Simulation summary

Within optB88-vdW//rev-vdW-DF2, the reaction CH3C(O)CHC(O)CH2O* + O* → CH3C(O)CHC(O)CHO* + OH* on Cu(111) (remark: the same calculation in rev-vdW-DF2 missed its lab check) is found to have an E_a relative to separately adsorbed reactants of 0.76 eV.
Within rev-vdW-DF2, cyclo[C(C(C)(CH2))CCHC(CH3)(O)CHCH]_ad + O_ad → cyclo[C(C(C)(CH2))CCC(CH3)(O)CHCH]_ad + OH_ad on the (10-11) surface of Ru (remark: this method missed its lab check; the barrier may be too low, as DFT didn't follow the whole path) is found to have an E_a relative to separately adsorbed reactants of 1.60 eV.